Compound, Symmetry, Functional, Calculated energy band gap [eV]
LaAgO, P4/nmm, HSE06, 0.00